formula & symmetry & system & theory & remark & result \\
\hline
HfTiMnIr & P4mm, no. 99 & - & DFT-r2SCAN & - & lowest ω_opt(Γ) (< 0 if imaginary) 119.8 cm^-1 \\
Ba3MgO4 & Cmmm, no. 65 & - & SOGGA & - & lowest ω_opt(Γ) (< 0 if imaginary) -191.1 cm^-1; average high-frequency dielectric constant 4.396; directionally averaged long-wavelength refractive index 2.097 \\
Pb3S2Se & C2/c, no. 15 & - & DFT-r2SCAN & - & lowest ω_opt(Γ) (< 0 if imaginary) 10.50 cm^-1 \\
Mo2WSe6 & Cm, no. 8 & at 1 GPa & GFN1-xTB (tight binding) & doubtful: it relaxed to a cell whose proportions differ from the given one's by over 8% & lowest ω_opt(Γ) (< 0 if imaginary) 83.66 cm^-1 \\
Na6S2Se & I4/mmm, no. 139 & - & DFT (LDA) & - & lowest ω_opt(Γ) (< 0 if imaginary) 85.13 cm^-1 \\
Ru4PtNi & Cmmm, no. 65 & on the lattice of Fe4PtNi & DFT-PBEsol & - & lowest ω_opt(Γ) (< 0 if imaginary) 158.3 cm^-1 \\
Hf3C2F & P-3m1, no. 164 & on the lattice of Hf3C2N & DFT-HSE06 & - & lowest ω_opt(Γ) (< 0 if imaginary) 105.3 cm^-1 \\
SrCa2O3 & P-3m1, no. 164 & at 3 GPa & DFT-PBEsol & - & lowest ω_opt(Γ) (< 0 if imaginary) 124.7 cm^-1; average high-frequency dielectric constant 3.902; directionally averaged long-wavelength refractive index 1.975; n_e − n_o 0.002 \\
Fe6TlGe & P4/mmm & - & DFT-PBEsol & - & lowest ω_opt(Γ) (< 0 if imaginary) 97.85 cm^-1 \\
YPd2Al & R-3m, no. 166 & - & PET-MAD-S 1.6 (machine-learned potential) & - & lowest ω_opt(Γ) (< 0 if imaginary) 123.9 cm^-1 \\
Ag2PbCl4 & C2/m & on the lattice of Ag2PbBr4 & DFT-r2SCAN & - & lowest ω_opt(Γ) (< 0 if imaginary) 20.75 cm^-1; average high-frequency dielectric constant 3.517; directionally averaged long-wavelength refractive index 1.875 \\
ordered Cd0.2Hg0.8S0.2Te0.8 & Imm2, no. 44 & - & PET-MAD-S 1.6 (machine-learned potential) & - & lowest ω_opt(Γ) (< 0 if imaginary) 18.64 cm^-1 \\
Pd2In3 & P-3m1 & -0.8% biaxial strain in the (0001) plane & DFT-PBEsol & - & lowest ω_opt(Γ) (< 0 if imaginary) 93.30 cm^-1 \\
Sn2CSi5 & P-42m & - & DFT-r2SCAN & - & lowest ω_opt(Γ) (< 0 if imaginary) 82.99 cm^-1 \\
BeOsSi & I4mm & - & DFT-r2SCAN & - & lowest ω_opt(Γ) (< 0 if imaginary) 287.0 cm^-1; lattice thermal conductivity at room temperature, averaged over x, y and z 30.13 W/m-K; lattice thermal conductivity κ_⊥ (normal to c) at room temperature 30.62 W/m-K; c-axis lattice thermal conductivity at room temperature 29.13 W/m-K; κ_l,avg (300 K, no isotope scattering) 31.31 W/m-K \\
TiPtPd2 & P4/mmm & on the lattice of HfPtPd2 & PET-OMAD-S (machine-learned potential) & - & lowest ω_opt(Γ) (< 0 if imaginary) 98.47 cm^-1 \\
CoAl & P2_13, no. 198 & - & DFT-HSE06 & - & lowest ω_opt(Γ) (< 0 if imaginary) 198.9 cm^-1 \\
In3P2As & Imm2, no. 44 & - & DFT (LDA) & - & lowest ω_opt(Γ) (< 0 if imaginary) 57.55 cm^-1 \\
ordered TlOCl0.5I0.5 & Pmm2, no. 25 & - & rVV10 & - & lowest ω_opt(Γ) (< 0 if imaginary) 25.02 cm^-1 \\
hexagonal WSi2 & P6_222, no. 180 & +2% biaxial strain in the (10-10) plane, other dimensions held & DFT-PBEsol & - & lowest ω_opt(Γ) (< 0 if imaginary) 142.4 cm^-1 \\
Ge7S2Se2Te3 & R-3m & - & DFT-PBEsol & - & lowest ω_opt(Γ) (< 0 if imaginary) -105.1 cm^-1 \\
SrZrPb2O7 & C2, no. 5 & - & DFT-r2SCAN & - & lowest ω_opt(Γ) (< 0 if imaginary) 57.81 cm^-1 \\
Ta3PdZn2 & P4/mmm & - & DFT-PBEsol & - & lowest ω_opt(Γ) (< 0 if imaginary) 80.06 cm^-1 \\
tetragonal rutile SnO2 & - & +0.75% biaxial strain in the (100) plane & DFT-HSE06 & - & lowest ω_opt(Γ) (< 0 if imaginary) 133.9 cm^-1 \\
CsI2 & C2/m, no. 12 & - & DFT-r2SCAN & - & lowest ω_opt(Γ) (< 0 if imaginary) 14.26 cm^-1; average high-frequency dielectric constant 4.054; directionally averaged long-wavelength refractive index 2.014 \\
Mg3Zn3GeSe8 & C2/m, no. 12 & - & SevenNet-0 (machine-learned potential) & - & lowest ω_opt(Γ) (< 0 if imaginary) -38.14 cm^-1 \\
MoCl6 & R-3 & at 8 GPa & r²SCAN+rVV10 & - & lowest ω_opt(Γ) (< 0 if imaginary) 120.0 cm^-1 \\
cubic CaTiO3 & - & - & rigid-ion Morse (force field) & - & lowest ω_opt(Γ) (< 0 if imaginary) 129.5 cm^-1 \\
Cs3RbPd2Te4 & C2 & at 1 GPa & DFT-PBEsol & - & lowest ω_opt(Γ) (< 0 if imaginary) 36.40 cm^-1 \\
In4BAs4Sb & R3m, no. 160 & - & PET-MAD-S 1.6 (machine-learned potential) & - & lowest ω_opt(Γ) (< 0 if imaginary) 31.80 cm^-1 \\
Sc3As2S & Immm, no. 71 & -2% biaxial strain in the (100) plane & DFT-PBEsol & - & lowest ω_opt(Γ) (< 0 if imaginary) 112.8 cm^-1 \\
Cd5Hg3S8 & P3m1 & -2% biaxial strain in the (0001) plane & PET-MAD-S 1.6+D3(BJ) (machine-learned potential) & - & lowest ω_opt(Γ) (< 0 if imaginary) 14.17 cm^-1 \\